Formula & System & Theory & Remark & (+2/0) charge transition level above the VBM of β-Ga$_2$O$_3$ [eV] \\
\hline
oxygen vacancy (V_O) in the vicinity of the β-Ga$_2$O$_3$($\bar{2}$01)/amorphous SiO$_2$ interface & 5.8 Å deep in the a-SiO$_2$ layer measured from interface 2, bonded to 2 Si & TASK & one site in one model; not converged with the cell's size; the same calculation in HSE06 missed its lab check & 1.40 \\